Within r2SCAN meta-GGA, an O atom (bonded to 1 In, 1 Ga and 1 Zn at 1.81 to 2.14 Å) in low-density amorphous structure of InGaZnO4 at 4.75 grams per cubic centimetre (defect-free, quenched sample 4) (remark: such values missed their lab check; a learned potential made the glass) is found to have a nuclear quadrupole coupling constant C_Q of ¹⁷O of 5.51 MHz and an EFG tensor asymmetry of 0.28.
Within LAK on r²SCAN geometries, an O atom (bonded to 1 In and 2 Ga at 1.86 to 2.14 Å) in amorphous In-Ga-Zn oxide (In:Ga:Zn = 2:2:1) (defect-free, quenched sample 6) (remark: such values missed their lab check; a learned potential made the glass) is found to have a nuclear quadrupole coupling constant C_Q of ¹⁷O of 3.10 MHz.
Within LAK on r²SCAN geometries, an O atom (bonded to 2 In and 2 Zn at 1.94 to 2.18 Å) in a-In–Ga–Zn–O with cation ratio In:Ga:Zn = 5:1:6 (defect-free, quenched sample 4) (remark: such values missed their lab check; a learned potential made the glass) is found to have a nuclear quadrupole coupling constant C_Q of ¹⁷O of 1.01 MHz.
An O atom (bonded to 3 In and 1 Zn; to 2 In and 1 Zn without the defect; 2.77 Å from the defect) at an O vacancy holding one H (charge +1; as H on metal; the missing O was bonded to 2 In and 2 Ga; nearest metals Ga at 2.1 Å, In at 2.2 Å, In at 2.2 Å, Ga at 2.4 Å and In at 3.5 Å) in amorphous In-Ga-Zn oxide (In:Ga:Zn = 3:2:1) was studied in r2SCAN meta-GGA (remark: such values missed their lab check; a learned potential made the glass), where its nuclear quadrupole coupling constant C_Q of ¹⁷O equals 3.19 MHz and its EFG tensor asymmetry equals 0.46.